Computed values

| Crystal | Case | Functional | Remark | Lower limit on νi of the TS imaginary mode [cm⁻¹] |
|---|---|---|---|---|
| low-cristobalite SiO₂(101) carrying 4.9 single (Q³) SiOH groups per 100 Å² | reaction O-ZrCl(OH)2* + H2O → O-Zr(OH)3* + HCl (co-reactant's ligand exchange; following O-H* + ZrCl4 → O-ZrCl3* + HCl and then O-ZrCl3* + H2O → O-ZrCl2(OH)* + HCl and then O-ZrCl2(OH)* + H2O → O-ZrCl(OH)2* + HCl; the grafted Zr is bonded to one O and one OH of the surface), 1.63 nm² supercell | r2SCAN+rVV10 | the saddle may be that of another motion; so low a frequency is only rough | 31 |